Q: What does r2SCAN+rVV10 give for a surface Ru atom (bonded to 9 Ru, and to Cl and Ta of the adsorbate; level with the adsorbate-free surface's top heavy atom) beside the adsorbed product of the step TaCl5 → TaCl4* + Cl* on Ru(0001) (clean surface) (adsorbed at an areal density of 0.99/nm²) (remark: the product may have lower forms)?
A: The smallest bonded Ru–Ru distance is 2.59 Å, the longest Ru-Ru bond distance is 2.82 Å, the surface–adsorbate Ru–Cl bond length is 2.43 Å and the surface–adsorbate Ru–Ta bond length is 2.95 Å.